First-principles data

LAK on r²SCAN geometries predicts that Nb-doped InGaZnO4 (R3m, 11.1% of Zn sites substituted, 1.4×10²¹ cm⁻³) (crystalline, separate Ga and Zn layers, periodic dopants (q = 0), undoped r2SCAN cell, w/o SOC) (remark: not checked against measurements) has a spectral weight kept by the unfolded band (at the Fermi surface) of 82 %, a share of the band on Nb (at the Fermi surface) of 10 % and a share of the band on the replaced atom before doping (at the Fermi surface) of 0.9 %.
LAK on r²SCAN geometries predicts that Ta-doped InGaZnO4 (R3m, 25% of Zn sites substituted, 3.1×10²¹ cm⁻³) (ordered uncharged dopants of point symmetry m, crystal with separate gallium and zinc layers, r2SCAN-optimized lattice of the undoped material, spin-orbit effects ignored) (remark: not checked against measurements; another form is close in energy, and other methods may prefer it) has a spectral weight kept by the unfolded band (at the Fermi surface) of 75 %, a share of the band on Ta (at the Fermi surface) of 11 % and a share of the band on the replaced atom before doping (at the Fermi surface) of 2.0 %.